Simulation summary

the aqueous cleavage of the In-O bond of [In(OH)3-OSi(OH)3]⁻ (a cluster model of a silicate of In) by acid hydrolysis with H3O⁺, 3 further explicit waters, etchant at 1 mol/L, hydrolysis by ωB97M-V/C-PCM//B3LYP-D4 (remark: this method missed its lab check; includes the metal's uptake of water; the metal may hold too few waters; forms with a further bridge, which can be much lower, were left out) → Gibbs energy of the reactant complex relative to the separated reactants (25 °C) -72.1 kJ/mol, Gibbs energy of the transition state relative to the separated reactants (In-O breaks, 25 °C) -25.1 kJ/mol, Gibbs energy of the product complex relative to the separated reactants (25 °C) -52.0 kJ/mol
reaction Si(GeH3)2F-H + F⁻ (Si-H cleavage, aqueous, SiGe cluster model), associative pathway, 3 additional explicit waters, etchant concentration 1 mol/L by PBE0-D3(BJ)/SMD//B3LYP-D4 (remark: this method missed its lab check) → Gibbs energy of the reactant complex relative to the separated reactants (25 °C) 33.1 kJ/mol, Gibbs energy of the intermediate relative to the separated reactants (adduct, 25 °C) 9.4 kJ/mol, Gibbs energy of the second transition state relative to the separated reactants (Si-H breaks and H transfer, 25 °C) 91.0 kJ/mol, Gibbs energy of the product complex relative to the separated reactants (25 °C) -58.5 kJ/mol
Sc–O bond cleavage in Sc(OH)F(H2O)-OSc(OH)2(H2O) (a cluster model of Sc2O3) by F⁻ in aqueous solution, 3 additional explicit water molecules, 1 M etchant, pathway in which the metal first binds the incoming group by PBE0-D3(BJ)/SMD//B3LYP-D4 (remark: this method missed its lab check; includes the metal's uptake of water; the metal may hold too few waters; forms with a further bridge, which can be much lower, were left out) → Gibbs energy of the reactant complex relative to the separated reactants (25 °C) -42.8 kJ/mol, Gibbs energy of the first transition state relative to the separated reactants (Sc-F forms, 25 °C) -2.9 kJ/mol, Gibbs energy of the intermediate relative to the separated reactants (with the bond whole and a new group other than water on the metal, 25 °C) -70.3 kJ/mol, Gibbs energy of the second transition state relative to the separated reactants (Sc-O breaks, 25 °C) -25.0 kJ/mol, Gibbs energy of the product complex relative to the separated reactants (25 °C) -44.4 kJ/mol
aqueous cleavage of the Al-O bond of [Al(OH)3-OSi(OH)3]⁻ (a cluster model of a silicate of Al) by F⁻, 3 additional explicit water molecules, 1 M etchant, pathway in which the metal first binds the incoming group by ωB97M-V/C-PCM//B3LYP-D4 (remark: this method missed its lab check; continuum solvation is poor at so high a charge; includes the metal's uptake of water; the metal may hold too few waters; forms with a further bridge, which can be much lower, were left out) → Gibbs energy of the reactant complex relative to the separated reactants (25 °C) 12.0 kJ/mol, Gibbs energy of the first transition state relative to the separated reactants (Al-F forms, 25 °C) 38.2 kJ/mol, Gibbs energy of the intermediate relative to the separated reactants (with the bond whole and a new group other than water on the metal, 25 °C) 17.8 kJ/mol, Gibbs energy of the second transition state relative to the separated reactants (Al-O breaks, 25 °C) 47.6 kJ/mol, Gibbs energy of the product complex relative to the separated reactants (25 °C) 32.7 kJ/mol
the aqueous cleavage of the Zr-O bond of Zr(OH)3-OZr(OH)3 (a cluster model of ZrO2) by HF, 3 further explicit waters, etchant at 1 mol/L, a path on which the metal first binds the new group by ωB97M-V/C-PCM//B3LYP-D4 (remark: this method missed its lab check; includes the metal's uptake of water; the metal may hold too few waters; forms with a further bridge, which can be much lower, were left out) → Gibbs energy of the reactant complex relative to the separated reactants (25 °C) -88.9 kJ/mol, Gibbs energy of the first transition state relative to the separated reactants (Zr-F forms, 25 °C) -76.4 kJ/mol, Gibbs energy of the intermediate relative to the separated reactants (with the bond whole and a new group other than water on the metal, 25 °C) -175.9 kJ/mol, Gibbs energy of the second transition state relative to the separated reactants (Zr-O breaks, 25 °C) -109.7 kJ/mol, Gibbs energy of the product complex relative to the separated reactants (25 °C) -131.2 kJ/mol
aqueous Si-O scission with NH2O⁻ as the etching species (Si(OSiH3)F2-OSiH3 cluster for SiO2), associative pathway, 3 additional explicit waters, etchant concentration 1 mol/L by ωB97M-V/C-PCM//B3LYP-D4 (remark: this method missed its lab check) → Gibbs energy of the reactant complex relative to the separated reactants (25 °C) 19.9 kJ/mol, Gibbs energy of the first transition state relative to the separated reactants (Si-O forms and H transfer, 25 °C) 24.0 kJ/mol, Gibbs energy of the first intermediate relative to the separated reactants (adduct, 25 °C) -70.5 kJ/mol, Gibbs energy of the second transition state relative to the separated reactants (Si-O forms, 25 °C) -16.7 kJ/mol, Gibbs energy of the second intermediate relative to the separated reactants (adduct, 25 °C) -43.8 kJ/mol, Gibbs energy of the third transition state relative to the separated reactants (Si-O breaks, 25 °C) 5.4 kJ/mol
aqueous cleavage of the Si-C bond of SiF-CH2 at a corner of the cage Si4(CH2)6, whose other corners bear H (a cluster model of SiC) by HF2⁻, associative pathway, 3 additional explicit waters, etchant concentration 1 mol/L by r2SCAN-D4/SMD//B3LYP-D4 (remark: this method missed its lab check) → Gibbs energy of the reactant complex relative to the separated reactants (25 °C) 27.8 kJ/mol, Gibbs energy of the first transition state relative to the separated reactants (Si-F forms, 25 °C) 99.7 kJ/mol, Gibbs energy of the intermediate relative to the separated reactants (adduct, 25 °C) 95.5 kJ/mol, Gibbs energy of the second transition state relative to the separated reactants (Si-C breaks and H transfer, 25 °C) 149.6 kJ/mol, Gibbs energy of the product complex relative to the separated reactants (25 °C) -43.3 kJ/mol
aqueous-phase reaction between OH⁻ and SiH2(OH)–OSiH3 (hydrogen silsesquioxane cluster model) that breaks the Si–O bond, associative pathway, 3 additional explicit waters, etchant concentration 1 mol/L by DLPNO-CCSD(T)/CBS//B3LYP-D4 plus ωB97M-V/SMD solvation (remark: this method missed its lab check) → Gibbs energy of the reactant complex relative to the separated reactants (25 °C) -15.6 kJ/mol, Gibbs energy of the first transition state relative to the separated reactants (Si-O forms and 2 H transfers, 25 °C) 39.7 kJ/mol, Gibbs energy of the intermediate relative to the separated reactants (adduct, 25 °C) 7.3 kJ/mol, Gibbs energy of the second transition state relative to the separated reactants (Si-O breaks, 25 °C) 21.9 kJ/mol, Gibbs energy of the product complex relative to the separated reactants (25 °C) -10.3 kJ/mol
aqueous-phase silicon–oxygen bond scission by HF in silicon oxynitride modeled as the Si(NHSiH3)(OSiH3)(OH)-OSiH3 cluster, associative pathway, 3 additional explicit waters, etchant concentration 1 mol/L by ωB97M-V/SMD//B3LYP-D4 (remark: this method missed its lab check) → Gibbs energy of the reactant complex relative to the separated reactants (25 °C) 31.6 kJ/mol, Gibbs energy of the first transition state relative to the separated reactants (Si-F forms, 25 °C) 55.3 kJ/mol, Gibbs energy of the first intermediate relative to the separated reactants (adduct, 25 °C) 48.8 kJ/mol, Gibbs energy of the second intermediate relative to the separated reactants (adduct, 25 °C) 41.4 kJ/mol, Gibbs energy of the third intermediate relative to the separated reactants (adduct, 25 °C) 41.7 kJ/mol, Gibbs energy of the product complex relative to the separated reactants (25 °C) 17.2 kJ/mol
cleavage of the Ge–Si bond by HF in water for the Ge(GeH3)2(OH)-SiH3 cluster model of SiGe, 1 M etchant, +3 explicit H2O, direct reaction, no adduct formed by r2SCAN-D4/SMD//B3LYP-D4 (remark: this method missed its lab check) → Gibbs energy of the reactant complex relative to the separated reactants (25 °C) 15.1 kJ/mol, Gibbs energy of the transition state relative to the separated reactants (Ge-F forms, Ge-Si breaks and 2 H transfers, 25 °C) 146.6 kJ/mol, Gibbs energy of the product complex relative to the separated reactants (25 °C) -3.6 kJ/mol
H3O⁺-mediated hydrolysis of the Si–N bond of the SiO_xN_y model cluster Si(OSiH3)3-NHSiH3 in water, associative pathway, 3 additional explicit waters, etchant concentration 1 mol/L by ωB97M-V/SMD//B3LYP-D4 (remark: this method missed its lab check) → Gibbs energy of the reactant complex relative to the separated reactants (25 °C) 37.3 kJ/mol, Gibbs energy of the first transition state relative to the separated reactants (Si-O forms, 25 °C) 53.1 kJ/mol, Gibbs energy of the intermediate relative to the separated reactants (adduct, 25 °C) 37.8 kJ/mol, Gibbs energy of the second transition state relative to the separated reactants (Si-N breaks and H transfer, 25 °C) 52.4 kJ/mol, Gibbs energy of the product complex relative to the separated reactants (25 °C) -22.2 kJ/mol
aqueous cleavage of the Si-Si bond of SiH3-SiH3 (a cluster model of silicon) by HF with H3O⁺, adduct-free direct pathway, 1 M etchant as a preformed complex, 3 added explicit waters by ωB97M-V/SMD//B3LYP-D4 (remark: this method missed its lab check) → Gibbs energy of the reactant complex relative to the separated reactants (25 °C) 30.4 kJ/mol, Gibbs energy of the transition state relative to the separated reactants (Si-F forms, Si-Si breaks and 3 H transfers, 25 °C) 134.5 kJ/mol, Gibbs energy of the product complex relative to the separated reactants (25 °C) -59.1 kJ/mol
Ge-N bond breaking at the oxidized surface of germanium nitride (modeled by the cluster Ge(OH)3-NHGe(OH)3) by an aqueous F⁻ etchant, associative pathway, 3 additional explicit waters, etchant concentration 1 mol/L by r2SCAN-D4/SMD//B3LYP-D4 (remark: this method missed its lab check) → Gibbs energy of the reactant complex relative to the separated reactants (25 °C) -1.3 kJ/mol, Gibbs energy of the first transition state relative to the separated reactants (Ge-F forms, 25 °C) 8.3 kJ/mol, Gibbs energy of the first intermediate relative to the separated reactants (adduct, 25 °C) -8.3 kJ/mol, Gibbs energy of the second transition state relative to the separated reactants (H transfer, 25 °C) 28.1 kJ/mol, Gibbs energy of the second intermediate relative to the separated reactants (adduct, 25 °C) -3.6 kJ/mol, Gibbs energy of the third intermediate relative to the separated reactants (adduct, 25 °C) 5.9 kJ/mol
hydrolytic cleavage of the silicon–carbon bond in SiF3-CH2CH2SiH3 (a molecular model for SiC or SiCO) by liquid water, neat H₂O, associative path, 3 added explicit H₂O by r2SCAN-D4/SMD//B3LYP-D4 (remark: this method missed its lab check) → Gibbs energy of the reactant complex relative to the separated reactants (25 °C) 20.9 kJ/mol, Gibbs energy of the first transition state relative to the separated reactants (Si-O forms and 2 H transfers, 25 °C) 47.3 kJ/mol, Gibbs energy of the intermediate relative to the separated reactants (adduct, 25 °C) 26.6 kJ/mol, Gibbs energy of the second transition state relative to the separated reactants (Si-C breaks and 3 H transfers, 25 °C) 127.0 kJ/mol, Gibbs energy of the product complex relative to the separated reactants (25 °C) -71.9 kJ/mol
combined attack of HF and H3O⁺ on Si(OH)3–OB(OH)2 with Si–O bond rupture in water (molecular model of borosilicate glass), 1 M pre-complexed etchant, +3 explicit H2O, associative route by PBE0-D3(BJ)/SMD//B3LYP-D4 (remark: this method missed its lab check) → Gibbs energy of the reactant complex relative to the separated reactants (25 °C) 16.5 kJ/mol, Gibbs energy of the first transition state relative to the separated reactants (Si-F forms and 2 H transfers, 25 °C) 58.5 kJ/mol, Gibbs energy of the intermediate relative to the separated reactants (adduct, 25 °C) 27.9 kJ/mol, Gibbs energy of the second transition state relative to the separated reactants (Si-O breaks and 2 H transfers, 25 °C) 45.3 kJ/mol, Gibbs energy of the product complex relative to the separated reactants (25 °C) 3.3 kJ/mol
oxidation of the Si–Si bond in the silicon cluster model SiH2(OH)-SiH3 by HO2⁻ in aqueous solution, microsolvated by 3 additional H2O, c(etchant) = 1 mol/L, oxidation in multiple steps by ωB97M-V/C-PCM//B3LYP-D4 (remark: this method missed its lab check) → Gibbs energy of the reactant complex relative to the separated reactants (25 °C) -14.8 kJ/mol, Gibbs energy of the first transition state relative to the separated reactants (Si-O forms, 25 °C) 9.7 kJ/mol, Gibbs energy of the intermediate relative to the separated reactants (adduct, 25 °C) -10.6 kJ/mol, Gibbs energy of the second transition state relative to the separated reactants (Si-O forms, Si-Si breaks, O-O breaks and H transfer, 25 °C) 9.1 kJ/mol, Gibbs energy of the product complex relative to the separated reactants (25 °C) -550.3 kJ/mol
Ge–Ge bond scission by HF2⁻ in water for the germanium model cluster GeH2(GeH3)–GeH3, 1 M etchant, +3 explicit H2O, direct reaction, no adduct formed by PBE0-D3(BJ)/SMD//B3LYP-D4 (remark: this method missed its lab check) → Gibbs energy of the reactant complex relative to the separated reactants (25 °C) 28.4 kJ/mol, Gibbs energy of the transition state relative to the separated reactants (Ge-F forms, Ge-Ge breaks and H transfer, 25 °C) 152.2 kJ/mol, Gibbs energy of the product complex relative to the separated reactants (25 °C) 59.6 kJ/mol
the aqueous cleavage of the Si-N bond of Si(NH2)3-NH2 (a cluster model of silicon nitride) by H3PO4, 3 further explicit waters, etchant at 1 mol/L, associative path by DLPNO-CCSD(T)/CBS//B3LYP-D4 plus ωB97M-V/SMD solvation (remark: this method missed its lab check) → Gibbs energy of the reactant complex relative to the separated reactants (25 °C) -6.7 kJ/mol, Gibbs energy of the first transition state relative to the separated reactants (Si-O forms and H transfer, 25 °C) 8.0 kJ/mol, Gibbs energy of the first intermediate relative to the separated reactants (adduct, 25 °C) -79.1 kJ/mol, Gibbs energy of the second intermediate relative to the separated reactants (adduct, 25 °C) -78.6 kJ/mol, Gibbs energy of the second transition state relative to the separated reactants (2 H transfers, 25 °C) -39.2 kJ/mol, Gibbs energy of the third intermediate relative to the separated reactants (adduct, 25 °C) -55.3 kJ/mol
H2SO4-aided reaction of Si(OH)3-NH2 (SiN cluster model) with liquid water to break the Si-N bond, 1 M pre-complexed etchant, +3 explicit H2O, associative route by PBE0-D3(BJ)/SMD//B3LYP-D4 (remark: this method missed its lab check) → Gibbs energy of the reactant complex relative to the separated reactants (25 °C) -27.2 kJ/mol, Gibbs energy of the first transition state relative to the separated reactants (Si-O forms, 25 °C) -8.7 kJ/mol, Gibbs energy of the first intermediate relative to the separated reactants (adduct, 25 °C) -27.7 kJ/mol, Gibbs energy of the second transition state relative to the separated reactants (H transfer, 25 °C) -23.6 kJ/mol, Gibbs energy of the second intermediate relative to the separated reactants (adduct, 25 °C) -21.1 kJ/mol, Gibbs energy of the third transition state relative to the separated reactants (Si-N breaks and H transfer, 25 °C) -4.8 kJ/mol
the aqueous cleavage of the Si-N bond of SiH2(NH2)-NHSiH3 (a cluster model of hydrogen-rich nitride or polysilazane) by water, 3 further explicit waters, in pure water, associative path by r2SCAN-D4/SMD//B3LYP-D4 (remark: this method missed its lab check) → Gibbs energy of the reactant complex relative to the separated reactants (25 °C) 11.2 kJ/mol, Gibbs energy of the first transition state relative to the separated reactants (Si-O forms, 25 °C) 69.5 kJ/mol, Gibbs energy of the first intermediate relative to the separated reactants (adduct, 25 °C) -16.3 kJ/mol, Gibbs energy of the second transition state relative to the separated reactants (H transfer, 25 °C) 9.7 kJ/mol, Gibbs energy of the second intermediate relative to the separated reactants (adduct, 25 °C) 7.9 kJ/mol, Gibbs energy of the third intermediate relative to the separated reactants (adduct, 25 °C) -8.3 kJ/mol
the aqueous cleavage of the Si-Si bond of SiH2(OH)-SiH2OH (a cluster model of silicon) by HF2⁻, 3 further explicit waters, etchant at 1 mol/L, associative path by r2SCAN-D4/SMD//B3LYP-D4 (remark: this method missed its lab check) → Gibbs energy of the reactant complex relative to the separated reactants (25 °C) 3.7 kJ/mol, Gibbs energy of the first transition state relative to the separated reactants (Si-F forms and 2 H transfers, 25 °C) 34.4 kJ/mol, Gibbs energy of the first intermediate relative to the separated reactants (adduct, 25 °C) 22.4 kJ/mol, Gibbs energy of the second transition state relative to the separated reactants (Si-Si breaks, 25 °C) 62.7 kJ/mol, Gibbs energy of the second intermediate relative to the separated reactants (with the bond broken and a new group on the center, 25 °C) 45.4 kJ/mol, Gibbs energy of the product complex relative to the separated reactants (25 °C) -126.6 kJ/mol
Ge–H cleavage of GeH(GeH3)2-H by HF2⁻ (germanium cluster model, aqueous), 1 M etchant, +6 explicit H2O, direct reaction, no adduct formed by LC-ωPBE-D3(BJ)/SMD//B3LYP-D4 (remark: this method missed its lab check) → Gibbs energy of the reactant complex relative to the separated reactants (25 °C) 32.0 kJ/mol, Gibbs energy of the transition state relative to the separated reactants (Ge-F forms, Ge-H breaks and H transfer, 25 °C) 136.5 kJ/mol, Gibbs energy of the product complex relative to the separated reactants (25 °C) 28.0 kJ/mol
the aqueous cleavage of the Si-Si bond of SiF3-SiH3 (a cluster model of silicon) by HF2⁻, 3 further explicit waters, etchant at 1 mol/L, associative path by LC-ωPBE-D3(BJ)/SMD//B3LYP-D4 (remark: this method missed its lab check) → Gibbs energy of the reactant complex relative to the separated reactants (25 °C) 21.1 kJ/mol, Gibbs energy of the first intermediate relative to the separated reactants (adduct, 25 °C) -7.0 kJ/mol, Gibbs energy of the second transition state relative to the separated reactants (Si-F forms and H transfer, 25 °C) 12.9 kJ/mol, Gibbs energy of the second intermediate relative to the separated reactants (adduct, 25 °C) 1.8 kJ/mol, Gibbs energy of the third transition state relative to the separated reactants (Si-Si breaks and H transfer, 25 °C) 67.3 kJ/mol, Gibbs energy of the product complex relative to the separated reactants (25 °C) -140.6 kJ/mol
breaking of the Si-N bond by HF2⁻(aq) in SiN_x modeled as the cluster Si(OH)3-NH2, associative pathway, 3 additional explicit waters, etchant concentration 1 mol/L by r2SCAN-D4/SMD//B3LYP-D4 (remark: this method missed its lab check) → Gibbs energy of the reactant complex relative to the separated reactants (25 °C) -4.6 kJ/mol, Gibbs energy of the first transition state relative to the separated reactants (Si-F forms, 25 °C) 16.8 kJ/mol, Gibbs energy of the intermediate relative to the separated reactants (adduct, 25 °C) -41.1 kJ/mol, Gibbs energy of the second transition state relative to the separated reactants (Si-N breaks, 25 °C) -29.0 kJ/mol, Gibbs energy of the product complex relative to the separated reactants (25 °C) -60.0 kJ/mol